| crystal | theory | electron Schottky barrier [eV] |
|---|---|---|
| film of Pb(111) on β-YF3-type YF3(111) | r2SCAN+rVV10 with HSE06 band edges | 3.96 |